First-principles data

crystal; space group; system; functional; length of lattice vector a [Å]; unit-cell edge length b [Å]; c-axis lattice parameter [Å]; average nearest-neighbor distance at the 5-coordinate dopant site [Å]; volume change per atom [%]
Pb3CdS4; Imm2; In substituting for Pb (5-fold site), 1 in 9; r2SCAN+rVV10; 3.968; 8.276; 11.95; 2.712; -1.281